Simulation summary

Within LDA, a neutral W-on-Se antisite (site 3 of 6) in a sheet of PdZrWSe6 (27-atom cell, from the pure elements) (remark: doubtful: it includes the strain energy of another functional's geometry) is found to have a formation energy of 3.1 eV.

Within PET-MAD-S 1.6 (machine-learned potential), CaHf<sub>4</sub>Zn<sub>5</sub> in #123 is found to have a volume of 19 Å³ per atom.

Ti<sub>3</sub>MoPt in #63 was studied in r2SCAN+rVV10+SOC (remark: doubtful: it includes the strain energy of another functional's geometry), where its formation energy equals -0.6 eV per atom.

The neutral Al self-interstitial in Al<sub>7</sub>P<sub>5</sub>As<sub>2</sub> in #160 (calculated in a cell of 56 atoms) was studied in DD-r2SCANH (remark: doubtful), where its net spin moment of the cell equals 0.500 μB and its largest spin moment on one atom equals 0.084 μB.

Within HSE06, the (110) SrZrPt<sub>2</sub> surface in #123 (thickness t = 12.0 Å) is found to have a calculated band gap of 0.0 eV.

P incorporated on the O sublattice (P_{O}) (site 4 of 4) in triclinic RbSO4F in P-1 (on 1 of 16 sublattice sites) was studied in PBEsol, where its net spin moment of the cell equals 1 μB and its largest spin moment on one atom equals 0.206 μB.

Within r2SCAN+SOC, the (10-10) YAuIn surface in #189 (thickness t = 19.8 Å) is found to have a density of states within about 0.2 eV of the Fermi level of 0.529 states/eV per atom.

An In dopant on a Pt site in Pt<sub>2</sub>CuAl in #123 (1/16 substitution) was studied in PBEsol, where its density of states within about 0.4 eV of the Fermi level equals 0.241 states/eV per atom.